First-principles data

Q: What does HSE03 give for Cu2ZnGeSe2S2 (C2)?
A: The energy of mixing from Cu2ZnGeSe4 and Cu2ZnGeS4 in the I-42m structure is 4.467 meV/atom.